* C on the Si sublattice at the Σ3 (112)[1-10] symmetric tilt GB of CaF2-type CoSi$_2$, Si-site substitution, d = 2.6 Å from the GB plane, GB area per solute 1.04 nm²: r²SCAN (remark: not checked against measurements) segregation energy relative to a substitutional site in bulk CoSi$_2$ (negative = favorable segregation) -0.81 eV